Calculations on trigonal RbCsTeF6 (P3, trigonal) (+1% equibiaxial strain in (0001), other strain components zero) with vdW-DF3-opt1 yield an elastic strain energy of 0.623 meV/atom and an average in-plane stress (σ_xx + σ_yy)/2 (tensile > 0) of 0.547 GPa.

Calculations on Pb3Sn2S3Se2 (R3m) with r2SCAN meta-GGA yield a theoretical min. direct gap of 0.202 eV.